Q: What does HSE06 give for the CaZn2GaAl(100) surface (I-4m2) (4.1 Å film)?
A: The E_vac − E_F is 3.50 eV.

Task: estimate the r²SCAN+SOC result for HfTi7N8 (Cmmm).
Answer: near-Fermi-level density of states (DOS, window half-width ≈ 0.4 eV) 0.415 states/eV per atom

Q: What does DD-RSH-CAM give for F(H) in cubic K2SiH6 (1 in 24)?
A: The calculated largest gap near E_F is 4.720 eV and the calculated energy gap between occupied and unoccupied states is 4.720 eV.

Task: estimate the LAK result for MgHfPt2As2 (I-42d) (remark: doubtful: it includes the strain energy of another functional's geometry).
Answer: formation energy from the elements -0.87 eV per atom